First-principles data

When tetragonal TaTiW2 (P4/mmm) is calculated with PBE, the density of electronic states g(E) within roughly 0.2 eV on either side of the Fermi level is 1.247 states/eV per atom and the Fermi-surface average of v_F is 4.711 10⁵ m/s.
We ran PBEsol on trigonal RhCu (P3m1) and found that its density of electronic states g(E) within roughly 0.2 eV on either side of the Fermi level is 1.044 states/eV per atom, its Fermi-surface average of v_F is 3.409 10⁵ m/s, its orientationally averaged unscreened plasma frequency is 5.830 eV, its intraband plasma energy for polarisation parallel to the basal plane is 6.156 eV, its bare c-axis plasma frequency ω_p,c is 5.117 eV and its ρ_0λ averaged over transport directions is 7.090 10⁻¹⁶ Ω m².
When AlB2-type NbB2 (P6/mmm) (+1% uniaxial strain along [0001]) is calculated with PBEsol, the density of electronic states g(E) within roughly 0.2 eV on either side of the Fermi level is 0.339 states/eV per atom, the Fermi-surface average of v_F is 8.270 10⁵ m/s, the orientationally averaged unscreened plasma frequency is 8.560 eV, the intraband plasma energy for polarisation parallel to the basal plane is 8.512 eV, the bare c-axis plasma frequency ω_p,c is 8.655 eV and the ρ_0λ averaged over transport directions is 5.977 10⁻¹⁶ Ω m².
When trigonal AgIn3 (P-3m1) is calculated with AM05, the density of electronic states g(E) within roughly 0.2 eV on either side of the Fermi level is 0.440 states/eV per atom and the Fermi-surface average of v_F is 10.54 10⁵ m/s.
We ran PBEsol on Pt (Fm-3m) and found that its density of electronic states g(E) within roughly 0.2 eV on either side of the Fermi level is 1.787 states/eV per atom, its Fermi-surface average of v_F is 4.305 10⁵ m/s, its shear modulus (VRH average) is 67.88 GPa, its Hill-averaged Young's modulus is 188.9 GPa, its second-order elastic constant C11 is 360.1 GPa and its second-order elastic constant C12 is 254.8 GPa. When it is measured, the shear modulus is 62 GPa, the Young's modulus is 168 GPa (isotropic), the C11 is 346.7 GPa (cubic, single crystal) and the C12 is 251 GPa (cubic, single crystal, 298 K).
When PdTe2 (P-3m1) (+2.4% biaxial strain in the (0001) plane, other dimensions held) is calculated with RPBE, the density of electronic states g(E) within roughly 0.2 eV on either side of the Fermi level is 0.490 states/eV per atom, the Fermi-surface average of v_F is 5.814 10⁵ m/s, the E_strain is 11.04 meV atom⁻¹ and the average in-plane stress (tensile positive) is 2.894 GPa.
We ran PBE on delta-titanium nitride and found that its density of electronic states g(E) within roughly 0.2 eV on either side of the Fermi level is 0.406 states/eV per atom and its Fermi-surface average of v_F is 7.269 10⁵ m/s.
When yuanjiangite (AuSn) (+1.6% biaxial strain in the (11-20) plane, other dimensions held) is calculated with PBEsol, the density of electronic states g(E) within roughly 0.2 eV on either side of the Fermi level is 0.337 states/eV per atom, the Fermi-surface average of v_F is 11.37 10⁵ m/s, the orientationally averaged unscreened plasma frequency is 7.261 eV, the ρ_0λ averaged over transport directions is 11.13 10⁻¹⁶ Ω m² and the average in-plane stress (tensile positive) is 2.941 GPa.
When tetragonal NiPd (I41/amd) is calculated with PBE, the density of electronic states g(E) within roughly 0.2 eV on either side of the Fermi level is 1.539 states/eV per atom, the Fermi-surface average of v_F is 2.540 10⁵ m/s, the DOS spin polarization near E_F is -79.29 % and the maximum spin magnetic moment on a single atom is 0.776 Bohr magnetons.
When tetragonal ZrCu (P4/nmm) is calculated with AM05, the density of electronic states g(E) within roughly 0.2 eV on either side of the Fermi level is 0.577 states/eV per atom and the Fermi-surface average of v_F is 5.048 10⁵ m/s.
We ran r2SCAN on fcc silver and found that its density of electronic states g(E) within roughly 0.2 eV on either side of the Fermi level is 0.257 states/eV per atom, its Fermi-surface average of v_F is 14.71 10⁵ m/s, its orientationally averaged unscreened plasma frequency is 9.340 eV and its ρ_0λ averaged over transport directions is 8.512 10⁻¹⁶ Ω m². In the lab, it shows a plasma energy of 9.1 eV (300 K, infrared Drude fit).
We ran PBEsol on Ru2PtNi (P-6m2) (remark: doubtful: the average over energy may be far from the value at the Fermi level itself, and can even change the other way) and found that its density of electronic states g(E) within roughly 0.2 eV on either side of the Fermi level is 1.248 states/eV per atom.
We ran LDA on Lu (P63/mmc) (at 1.5 GPa) and found that its density of electronic states g(E) within roughly 0.2 eV on either side of the Fermi level is 1.548 states/eV per atom and its Fermi-surface average of v_F is 3.481 10⁵ m/s.
When hexagonal HfMo3N4 (P-6m2) is calculated with LDA, the density of electronic states g(E) within roughly 0.2 eV on either side of the Fermi level is 0.507 states/eV per atom.
When trigonal Mo2ZrCN2 (P3m1) (on the lattice of Hf2ZrCN2) is calculated with r2SCAN+SOC, the density of electronic states g(E) within roughly 0.2 eV on either side of the Fermi level is 0.635 states/eV per atom.
When hcp technetium is calculated with PBEsol, the density of electronic states g(E) within roughly 0.2 eV on either side of the Fermi level is 0.970 states/eV per atom, the Fermi-surface average of v_F is 5.174 10⁵ m/s, the shear modulus (VRH average) is 153.9 GPa, the Hill-averaged Young's modulus is 399.6 GPa, the second-order elastic constant C11 is 534.7 GPa and the second-order elastic constant C12 is 245.9 GPa. Experimentally, it has a shear modulus of 123 GPa (hcp, polycrystal, 298 K) and a Young's modulus of 328 GPa (hcp, polycrystal, 78 K).
When Cu3Sb (Fm-3m) is calculated with MS2, the density of electronic states g(E) within roughly 0.2 eV on either side of the Fermi level is 0.316 states/eV per atom and the Fermi-surface average of v_F is 6.466 10⁵ m/s.
We ran PBEsol on hexagonal nickel(II) telluride and found that its density of electronic states g(E) within roughly 0.2 eV on either side of the Fermi level is 0.601 states/eV per atom, its Fermi-surface average of v_F is 4.891 10⁵ m/s, its shear modulus (VRH average) is 38.73 GPa, its Hill-averaged Young's modulus is 104.8 GPa, its second-order elastic constant C11 is 181.9 GPa and its second-order elastic constant C12 is 100.9 GPa.
When TiHfCAs (P4/mmm) is calculated with PBE, the density of electronic states g(E) within roughly 0.2 eV on either side of the Fermi level is 0.425 states/eV per atom and the Fermi-surface average of v_F is 5.341 10⁵ m/s.
We ran PBE on Hg2S (Pn-3m) (remark: doubtful) and found that its density of electronic states g(E) within roughly 0.2 eV on either side of the Fermi level is 0.716 states/eV per atom.
We ran LDA on tetragonal LiCu2P2 (I4/mmm) and found that its density of electronic states g(E) within roughly 0.2 eV on either side of the Fermi level is 0.191 states/eV per atom.
We ran PBEsol on tetragonal CaNi2P2 (I4/mmm) and found that its density of electronic states g(E) within roughly 0.2 eV on either side of the Fermi level is 0.425 states/eV per atom, its shear modulus (VRH average) is 81.70 GPa, its Hill-averaged Young's modulus is 203.0 GPa, its second-order elastic constant C11 is 249.7 GPa, its second-order elastic constant C12 is 52.91 GPa and its second-order elastic constant C13 is 85.32 GPa.
When CrB-type calcium monosilicide is calculated with PBEsol, the density of electronic states g(E) within roughly 0.2 eV on either side of the Fermi level is 0.464 states/eV per atom, the Fermi-surface average of v_F is 3.732 10⁵ m/s, the shear modulus (VRH average) is 40.94 GPa, the Hill-averaged Young's modulus is 99.06 GPa, the VRH Poisson's ratio is 0.210 and the polycrystalline longitudinal elastic wave velocity v_l is 6.741 km s⁻¹.
We ran WC on tetragonal NaAlSi (P4/nmm) (at 2 GPa) and found that its density of electronic states g(E) within roughly 0.2 eV on either side of the Fermi level is 0.145 states/eV per atom.
We ran LDA on fcc gold (-2% biaxial strain in the (001) plane) and found that its density of electronic states g(E) within roughly 0.2 eV on either side of the Fermi level is 0.285 states/eV per atom, its Fermi-surface average of v_F is 13.39 10⁵ m/s, its orientationally averaged unscreened plasma frequency is 8.964 eV, its intraband plasma energy for polarisation parallel to the basal plane is 8.962 eV, its bare c-axis plasma frequency ω_p,c is 8.967 eV and its ρ_0λ averaged over transport directions is 8.326 10⁻¹⁶ Ω m². When unstrained Au (Fm-3m) is measured, the plasma energy is 9.03 eV, the plasma energy is 8.7 eV and the plasma energy is 9.1 eV (Drude model parameter).
When cubic hafnium carbide (HfC) (Fm-3m) (on the lattice of NbC) is calculated with LDA, the density of electronic states g(E) within roughly 0.2 eV on either side of the Fermi level is 0.134 states/eV per atom.
We ran PBEsol on tetragonal calcium digermanide (CaGe2) (I4/mmm) and found that its density of electronic states g(E) within roughly 0.2 eV on either side of the Fermi level is 0.489 states/eV per atom and its Fermi-surface average of v_F is 5.915 10⁵ m/s.
We ran PBE on B2 TaMo and found that its density of electronic states g(E) within roughly 0.2 eV on either side of the Fermi level is 0.591 states/eV per atom, its Fermi-surface average of v_F is 8.001 10⁵ m/s, its orientationally averaged unscreened plasma frequency is 8.161 eV and its ρ_0λ averaged over transport directions is 6.672 10⁻¹⁶ Ω m².
When TiCoAg2 (P4mm) (on the lattice of TiCoCu2) is calculated with PBE, the density of electronic states g(E) within roughly 0.2 eV on either side of the Fermi level is 0.499 states/eV per atom and the Fermi-surface average of v_F is 3.456 10⁵ m/s.
When CaCu2Si2 (I4/mmm) (on the lattice of SrCu2Si2) is calculated with PBEsol, the density of electronic states g(E) within roughly 0.2 eV on either side of the Fermi level is 0.312 states/eV per atom.
We ran PBEsol on rhombohedral HfVN2 (R3m) and found that its density of electronic states g(E) within roughly 0.2 eV on either side of the Fermi level is 0.652 states/eV per atom, its Fermi-surface average of v_F is 2.620 10⁵ m/s, its DOS spin polarization near E_F is 45.95 %, its shear modulus (VRH average) is 70.33 GPa, its Hill-averaged Young's modulus is 188.8 GPa and its second-order elastic constant C11 is 299.6 GPa.
We ran PBEsol on orthorhombic CaGe (Cmcm) and found that its density of electronic states g(E) within roughly 0.2 eV on either side of the Fermi level is 0.439 states/eV per atom, its orientationally averaged unscreened plasma frequency is 3.240 eV and its ρ_0λ averaged over transport directions is 24.41 10⁻¹⁶ Ω m².